DFT results

a free-standing (001) film of 6 cation layers cut from polar orthorhombic (Pca21) ZrO2 (polar axis c, 1×2 cell, with 2 × (OH⁻ added on the positive face and H⁺ added on the negative face), doped with 1 Be for Zr and 1 O vacancy per 53 Å² cell, dopants in the middle layers) was studied in r2SCAN on r2SCAN+rVV10 geometries (remark: not checked against measurements; includes a rearrangement of a face), where its ΔE_sol per Be, B4 BeO → m-ZrO2 equals 1.350 eV per Be.